First-principles data

We ran CCSD(T)//ωB97X-D3(BJ) on AlCl3(AsH3) → AlCl3 + AsH3 (gas phase) (remark: not checked against measurements) and found that its bond dissociation energy D_0 is 0.60 eV.
We ran HSE06 on the point defect Va_O in cubic Y2O3 (total spin moment of 0 μB in the 0 charge state and 1 μB in the -1 charge state) (remark: such values missed their lab check) and found that its relaxation energy in charge state 0, from the equilibrium geometry of charge state -1 is 0.80 eV, its S (q = 0, from the q = -1 geometry) is 19, its effective phonon energy ħΩ in charge state 0, along the 0/-1 configuration coordinate is 33 meV, its relaxation energy in charge state -1, from the equilibrium geometry of charge state 0 is 0.71 eV, its S (q = -1, from the q = 0 geometry) is 17 and its effective phonon energy ħΩ in charge state -1, along the 0/-1 configuration coordinate is 32 meV.
When one S dopant at a first-layer W lattice site of the W(100) slab (sulfur relaxes away from the ideal site) is calculated with rev-vdW-DF2 (remark: metastable, as the impurity lies over 1 eV lower away from the site), the vertical offset of S above the highest atoms of the clean substrate is 0.48 angstrom, the S offset from the lattice site is 1.47 angstrom, the distance between S and the closest W atom is 2.39 angstrom, the partial charge on S from Bader analysis is -0.81 e and the largest host-lattice atomic displacement u_max is 0.40 angstrom.
We ran ωB97M-V//r²SCAN+rVV10 on the reaction O-H* + O-Si(nPr)Cl2* → (O)2Si(nPr)Cl* + HCl (later ligand exchange; following O-H* + Si(nPr)Cl3 → O-Si(nPr)Cl2* + HCl; the grafted Si is bonded to one O of the surface) on amorphous SiO2 with 4.1 OH per nm² (1.45 nm² cell) (remark: r2SCAN+rVV10 missed its lab check on barriers; a higher saddle may lie on the way; one patch of a glass that a learned potential made) and found that its barrier height is 1.48 eV and its energy barrier of the reverse surface reaction, from adsorbed products is 1.20 eV.
When a full inhibitor layer of 1,2,4-triazole (bound by triazole → C2H3N3*) on bare (110) face of molybdenum (supercell area 1.54 nm², surface density 2.6 molecules per nm²) is calculated with r²SCAN+rVV10, the mean C–Mo bond distance between adsorbate and surface is 2.44 angstrom, the mean N–Mo bond distance between adsorbate and surface is 2.14 angstrom, the Bader charge of the largest adsorbed moiety of a molecule, averaged over the molecules is -2.04 e and the shift in the slab cell's dipole moment on inhibitor coverage, relative to the uninhibited surface (positive end towards vacuum counted as positive) is 1.03 e Å.
When a slab model of the antipolar orthorhombic Pbca HfO2 (001) surface (free-standing, 4 cation layers) (pristine surface, indexed using lattice parameters 10.0, 5.2 and 5.0 Å) is calculated with r²SCAN+rVV10 (remark: not checked against measurements; the k-mesh can miss a band edge), the energy from the valence band maximum to the vacuum level (average of both surfaces) is 6.36 eV, the EA (average of both surfaces) is 1.81 eV and the calculated E_gap (counting any surface states) is 4.55 eV.
We ran r²SCAN+rVV10 on the etch step HF(g) → F (on 1 Mo) + H (on 2 Mo) (HF splitting its H-F bond, starting over Mo and S) on monolayer MoS2, with one top S in 16 missing (periodic slab with a lateral area of 1.40 nm²) (remark: charges from the smooth valence density) and found that its sum of the Bader charges of the atoms from the gas phase at the TS is -0.49 e and its total Bader charge of the gas-derived atoms in the adsorbed product state is -0.95 e.
When the gas-phase reaction ReCp(CO)2(SMe2) → ReCp(CO)(SMe2) + CO is calculated with a collision-limit estimate on ωB97M-V//PBE0-D3(BJ) (remark: not checked against measurements), the upper limit of log10 k∞ (k∞ in s⁻¹) at 200 °C is -10.8, the upper limit of log10 k∞ (k∞ in s⁻¹) at 300 °C is -5.7 and the upper limit of log10 k∞ (k∞ in s⁻¹) at 400 °C is -2.1.
When an isolated Al adatom on I4/mmm-phase Al4Ca(001) with Ca surface termination (unreconstructed surface, lowest-energy termination) is calculated with PBEsol (remark: not checked against measurements; this ideal face wouldn't be stable in equilibrium), the effective formation energy with chemical potentials set by the stoichiometric bulk crystal at 300 °C is 1.05 eV.
We ran PBE0-D3(BJ)/SMD//B3LYP-D4 on the aqueous cleavage of the Ge-N bond of Ge(OH)3-NHGeH3 (a cluster model of germanium oxynitride) by HF with H3O⁺ (3 further explicit waters, etchant at 1 mol/L, its parts already together, associative path) (remark: this method missed its lab check; the change with temperature is unreliable) and found that its log10 k (Eyring, per bond, k in s⁻¹, 80 °C, 1 M preassociated etchant) is 4.8.
We ran HSE06 on H interstitial in an W(110)/amorphous HfO2/W(110) stack (1.6 angstrom from the electrode's outer atomic plane at interface no. 1, 8.8×10¹³ per square centimetre) (remark: one site in one model) and found that its electron transfer to the electrode from the defect (QTAIM/Bader), number of electrons is -0.38 and its net Bader charge of the H atom is -0.46 e.
We ran r2SCAN on an O atom (bonded to 1 In, 2 Ga and 1 Zn; 2.69 Å from the defect) at interstitial H (charge -1; as a hydroxyl; nearest metals Ga at 2.5 Å, Ga at 2.6 Å, Zn at 2.6 Å, In at 2.7 Å and Ga at 2.8 Å) in non-crystalline InGaZnO4 formed by cooling at 270 kelvin per picosecond (remark: such values missed their lab check; a learned potential made the glass; it may ionize in a larger cell; metals trap two of the electrons, and in HSE06 such forms are almost never as stable as charge +1; includes a lasting rearrangement of the glass) and found that its oxygen-17 quadrupolar coupling C_Q is -2.26 MHz and its asymmetry parameter of the nuclear quadrupole interaction is 0.29.
When the gas-phase reaction TaCl2(OH)3 → TaCl2(OH)2 + OH is calculated with a collision-limit estimate on PBE0-D3(BJ) (remark: not checked against measurements), the upper limit of log10 k∞ (k∞ in s⁻¹) at 200 °C is -30.6, the upper limit of log10 k∞ (k∞ in s⁻¹) at 300 °C is -22.1 and the upper limit of log10 k∞ (k∞ in s⁻¹) at 400 °C is -16.2.
When substitutional aluminum on an ruthenium site in a-Ru72B28 (site-averaged) is calculated with r2SCAN (remark: not checked against measurements; a learned potential made the glass; some hops differ from the host atom's; sites were chosen for an easy hop of the host's atom), the impurity–vacancy binding energy with a neighboring V_Ru (positive values mean attraction) is 0.07 eV.
We ran HISS + transition-state theory with a kT/h prefactor on a Si dangling bond (backed by three Si, a centre of the Pb family) near the interface of SiO2/Si(001) interface (model 2) (1.2 Å into the Si from interface 2, total charge 0, reaction: Si-H + H′2 → Si-H′ + HH′) (remark: one path at one site in one model; the reactants have a lower arrangement; the same calculation in HSE06 missed its lab check) and found that its log10(k_forward [s⁻¹]), ZPE included, at 125 °C is -19.4 and its log10(k_forward [s⁻¹]), ZPE included, at 400 °C is -6.0.
We ran r2SCAN on an O atom (bonded to 4 Ga; 2.96 Å from the defect) at an O vacancy holding one H (charge -1; as H on metal; the missing O was bonded to 3 Ga; nearest metals Ga at 1.6 Å, Ga at 1.6 Å, Ga at 2.1 Å, Ga at 3.3 Å and Ga at 3.4 Å) in Ga2O3 with an amorphous structure (remark: such values missed their lab check; a learned potential made the glass; metals trap two of the electrons, and in HSE06 such forms are almost never as stable as charge +1) and found that its oxygen-17 quadrupolar coupling C_Q is 1.28 MHz and its asymmetry parameter of the nuclear quadrupole interaction is 0.84.
We ran r²SCAN+rVV10 on the HCl/β-Si3N4(10-10) adsorption system, bare surface (0.76 intact molecules per nm²) (remark: not checked against measurements; at best metastable, as a reacted form is lower in r2SCAN+rVV10) and found that its adsorption energy, negative when adsorption is favourable is -0.66 eV.
We ran RPBE//rev-vdW-DF2 on the decomposition of adsorbed MoO2Cl2 to adsorbed MoO2Cl and adsorbed Cl on the silicon-terminated (10-11) face of hexagonal MoSi2 (remark: this method puts whole depositions too far uphill) and found that its reaction energy with each species adsorbed separately is -0.45 eV.
We ran r2SCAN on the point defect N_O in α-Al2O3 (R-3c, No. 167) (charge state +3, C1 symmetry) (remark: the structure may be metastable in r2SCAN) and found that its average N–O bond length over 2 bonds to the defect N is 1.496 angstrom and its net integrated spin magnetization is 0 μ_B.
We ran r²SCAN with half a core hole on an O atom (neighbours In at 2.13 Å (which has 7 O), In at 2.14 Å (5 O), In at 2.16 Å (6 O), In at 2.32 Å (6 O)) in amorphous In-Ga oxide (In:Ga = 3:1) (defect-free, quenched sample 1, 1 eV broadening, energy scale calibrated to ZnO's measured peak) (remark: not checked against measurements; a learned potential made the glass) and found that its O K-edge absorption cross section at the 1st of 2 peaks is 1.05 Mb and its maximum cross-section σ_max of O K-edge absorption peak 2 of 2 is 1.22 Mb.
When the (0001) intrinsic stacking fault with ...ABABCBCB... stacking in Ru (P63/mmc, No. 194) (ε_∥ = −2% (biaxial, in-plane, tension positive)) is calculated with PBEsol on r²SCAN geometries (remark: not checked against measurements), the fault energy per unit area is 323 mJ/m².
We ran scalar-relativistic PBE0 on a pair of neutral S and Sr atoms in vacuum (lowest electronic state found, relative to the separated-atom limit) (remark: not checked against measurements) and found that its pair potential V(r) at r = 0.2 Å is 11166.9 eV, its pair potential V(r) at r = 0.25 Å is 6843.0 eV, its pair potential V(r) at r = 0.3 Å is 4459.7 eV, its pair potential V(r) at r = 0.35 Å is 3076.3 eV, its pair potential V(r) at r = 0.4 Å is 2222.0 eV and its pair potential V(r) at r = 0.45 Å is 1630.7 eV.
We ran transition-state theory on optB88-vdW//r²SCAN+rVV10 on the reaction Hf(NMe2)4 → C8H23HfN4* + H* (by C-H scission; Hf(NMe2)4 = tetrakis(dimethylamido)hafnium) at a full inhibitor layer of methanethiol (bound by MeSH → CH3S* + ½ H2; 6.1 per nm²), less one molecule per cell, on bare (111) face of copper (in-plane cell area 1.48 nm², pressure of the gas 10 Pa) (remark: not checked against measurements; a product has no bond to the surface, and might desorb; the inhibitors move aside, over an unknown barrier; with estimated vibrations) and found that its log10 of the back-reaction rate constant in s⁻¹ at 250 °C is 11.4.
When the gas-phase fragmentation of precursor ion InF2(NH2)⁺ to product ion InF2⁺ and neutral NH2 is calculated with ωB97M-V//ωB97X-D3(BJ) (remark: not checked against measurements), the fragmentation energy at 0 K is 2.09 eV.
We ran ωB97M-V//ωB97X-D3(BJ) on the pre-reaction complex of the gas-phase ligand exchange GaF3 + SiH3N(CH3)2 → Ga(N(CH3)2)F2 + SiH3F (2S+1 = 1) (remark: not checked against measurements) and found that its enthalpy minus the summed enthalpies of the isolated reactants, all at 298 K is -159.1 kJ mol⁻¹.
When the band of the Si-H stretch of SiH bonded to Ge and two Si (one mode per cell) at the reacting site after the step AsH3(g) → AsH2* + H* (at the two atoms of one dimer (bare Si and bare Si)) on clean Si0.5Ge0.5(001)-2×1 (2.5 nm² cell) is calculated with r²SCAN+rVV10 (remark: not checked against measurements; this method's intensities are noisy on Si and Ge, and weak ones by twofold or more; the product may have lower forms), the infrared intensity per cell for polarization perpendicular to the surface is 13 km/mol.
When Hf on Ga's site with added H (charge +2; 2.5 Å into the amorphous InGa3Zn2O8 from the interface; nearest its centre are O at 1.9 Å, H at 1.9 Å and Hf at 1.9 Å) in a stack of Al2O3 on InGa3Zn2O8 (both amorphous) is calculated with PBEsol on HSE06 geometries (remark: atoms' shifts narrowly missed their lab check; one small model of the interface; includes a wider rearrangement of the stack), the defect-induced initial-state In 3d core-level shift for one atom 3.1 Å from the defect center is 0.62 eV, the defect-induced initial-state O 1s core-level shift for one atom 3.5 Å from the defect center is 0.49 eV, the defect-induced initial-state O 1s core-level shift for one atom 3.6 Å from the defect center is -0.11 eV, the defect-induced initial-state Ga 2p core-level shift for one atom 3.6 Å from the defect center is 0.54 eV, the defect-induced initial-state Zn 2p core-level shift for one atom 3.9 Å from the defect center is 0.32 eV and the initial-state O 1s core-level shift (CLS) in binding energy due to the defect for a single atom at 4.0 Å from its centre (lower in value of 2 inequivalent sites there) is -0.06 eV.
We ran PBE0-D3(BJ)//ωB97X-D3(BJ) on the gas-phase ion-pair formation e⁻ + GeH2(NCMe) → GeH(NCMe)⁺ + H⁻ + e⁻ (NCMe: acetonitrile) (remark: not checked against measurements) and found that its minimum energy thermochemically required for the reaction at 0 K is 8.38 eV.
We ran r2SCAN on a Ga atom (bonded to 5 O; to 4 O without the defect; 2.49 Å from the defect) at interstitial H (charge -1; as a hydroxyl; nearest metals Zn at 2.5 Å, Ga at 2.5 Å, In at 2.6 Å, Zn at 2.6 Å and Zn at 2.9 Å) in In-Ga-Zn oxide (amorphous, 1:3:6 metal atomic ratio) (remark: such values missed their lab check; a learned potential made the glass; metals trap two of the electrons, and in HSE06 such forms are almost never as stable as charge +1; includes a lasting rearrangement of the glass) and found that its ⁷¹Ga quadrupolar coupling constant C_Q is 6.1 MHz and its asymmetry parameter of the nuclear quadrupole interaction is 0.84.
We ran HSE06-D3(BJ)//r²SCAN+rVV10 on the etch step (*Ge)2(*GeF)SiF + F(g) → (*Ge)2SiF2 + *GeF• (F• breaking the Si-Ge dimer bond, from the Si side; Ge in place of three of the site's Si neighbours) on F-terminated Si(100)-(2×1), one F per dimer atom (lateral cell area of 1.18 nm²) (remark: not checked against measurements) and found that its reaction energy from the separated reactants to the product is -4.14 eV.
We ran LDA on r²SCAN+rVV10 geometries on a free-standing (001) slab of polar orthorhombic (Pca21) HfO2 with 6 cation layers (polar axis along c, 1×2 cell of 52 Å² with 1 Be on Hf sites in the middle layers, 1 O vacancy, and 2 each of OH⁻ added on the positive face and H⁺ on the negative face) (remark: not checked against measurements; the doped film is only metastable; sensitive to the arrangement of H; its sign can depend on which middle layer the dopants took) and found that its vacuum-level offset of the doped film minus that of the undoped film (positively polarized surface relative to negatively polarized surface) is 0.47 eV.
When an O atom (bonded to 3 In; to 3 In and 1 Zn without the defect; 2.56 Å from the defect) at an O vacancy (charge +2; the missing O was bonded to 3 In and 1 Zn; nearest metals In at 2.3 Å, In at 2.4 Å, In at 2.4 Å, Zn at 2.7 Å and Ga at 3.6 Å) in In-Ga-Zn oxide (amorphous, 4:1:1 metal atomic ratio) is calculated with LAK on r²SCAN geometries (remark: such values missed their lab check; a learned potential made the glass; includes a lasting rearrangement of the glass), the oxygen-17 quadrupolar coupling C_Q is 4.88 MHz.